## Al at the Σ13 (510)[001] symmetric tilt grain boundary in fcc Cu, one solute atom per 0.98 nm²
r²SCAN results
remark: only its sign was checked against measurements
Rice-Wang change in the work of separation per solute atom (negative if embrittling) (solute at its most stable site on either fracture surface): 0.10 eV
change in the work of separation per area (solute at its most stable site on either fracture surface): 0.02 J/m²